Computed values

At the r2SCAN with spin–orbit coupling level, holes in La2O(CN2)2 (C2/c) shows a Seebeck coefficient at 600 K (doping 1e+18 per cm³) of 771 μV/K, a Seebeck coefficient at 600 K (doping 1e+19 per cm³) of 573 μV/K, a Seebeck coefficient at 600 K (doping 1e+20 per cm³) of 375 μV/K and a Seebeck coefficient at 600 K (doping 1e+21 per cm³) of 182 μV/K. According to r2SCAN, monoclinic BaO9TeW2 (P2_1) (at 600 K) has a lattice thermal conductivity within one 100 nm grain (a) of 0.90 W/(m K), a lattice thermal conductivity within one 100 nm grain (b) of 1.1 W/(m K) and a lattice thermal conductivity within one 100 nm grain (c) of 0.72 W/(m K). According to HSE06 with spin–orbit coupling, holes in monoclinic AlAsGa2Te3 (Cm) has a Seebeck coefficient at 300 K (doping 1e+18 per cm³) of 463 μV/K, a Seebeck coefficient at 300 K (doping 1e+19 per cm³) of 274 μV/K, a Seebeck coefficient at 300 K (doping 1e+20 per cm³) of 123 μV/K and a Seebeck coefficient at 300 K (doping 1e+21 per cm³) of 25 μV/K. According to r2SCAN, parawollastonite (CaSiO3) (P21/c) (at 600 K) has a cubic forces at classical thermal displacements percent of harmonic of 20, a four phonon percent of heat carrying phonons scattering of 14 and a tunnelling percent of conductivity of 36.